Calculated properties

Na1 Se4 Sr2 Y1 (space group P2/m, no. 10) was studied in r²SCAN+rVV10, where its ΔE_hull equals 51 meV atom⁻¹, its cohesive energy equals 4.66 eV per atom and its mass density equals 4.56 g cm⁻³.

Within DFT-r2SCAN, Mg2IrH7 (space group R-3m) is found to have an n-type DOS effective mass of 1.5 m_e, an effective conduction band density of states (300 K) of 4.6e+19 cm⁻³, a ΔE to next CB of 1.87 eV, an effective mass (holes) of 2.1 m_e, a hole density-of-states effective mass of 6.9 m_e and an effective valence band density of states (300 K) of 4.5e+20 cm⁻³.

Within r²SCAN+rVV10, Cl5 Cs3 Zn1 (space group I4/mcm, no. 140) is found to have a shear modulus G of 9.6 GPa, an E-modulus of 24.1 GPa, a ν of 0.26, a mass density of 3.58 g cm⁻³, a bulk modulus under hydrostatic loading of 16.5 GPa and an A^U of 0.62.

Within DFT-r2SCAN, Co2 In1 Ir2 Zn1 Zr2 (space group P-4m2, no. 115) is found to have an average Bader volume of Zr of 12.5 Å^3, an average Bader volume of Co of 14.1 Å^3, an average Bader volume of Ir of 22.5 Å^3, an average Bader volume of Zn of 12.3 Å^3 and an average Bader volume of In of 15.7 Å^3.

Ag1 Ca6 Mg5 (space group Cmmm, no. 65) was studied in DFT-r2SCAN, where its average Bader volume of Ca equals 17.8 Å^3, its average Bader volume of Mg equals 42.0 Å^3 and its average Bader volume of Ag equals 44.9 Å^3.

Pd2 Sn1 Y5 (space group I4/mcm, no. 140) was studied in DFT-r2SCAN, where its Drude plasma energy ħΩ_p equals 1.90 eV, its Fermi-surface rms average of vF equals 2.00 ×10⁵ m/s, its ρ0 × λ equals 30.0 ×10⁻¹⁶ Ω m², its smallest intraband plasma frequency equals 1.84 eV, its maximum plasma energy ħω_p equals 2.03 eV and its figure of merit ρλ along the optimal transport axis equals 28.5 ×10⁻¹⁶ Ω m².

C3 Fe1 N1 O4 Tl1 (space group P213, no. 198) was studied in DFT-r2SCAN, where its elastic constant C11 equals 19.9 GPa, its elastic constant C12 equals 7.9 GPa and its elastic constant C44 equals 3.6 GPa.

Within DFT-r2SCAN, Ba1 Ge4 Pd6 (space group P-6m2, no. 187) is found to have a Drude plasma energy ħΩ_p of 3.52 eV, a Fermi-surface rms average of vF of 4.64 ×10⁵ m/s, a ρ0 × λ of 19.7 ×10⁻¹⁶ Ω m², a smallest intraband plasma frequency of 2.75 eV, a maximum plasma energy ħω_p of 4.69 eV and a figure of merit ρλ along the optimal transport axis of 11.9 ×10⁻¹⁶ Ω m².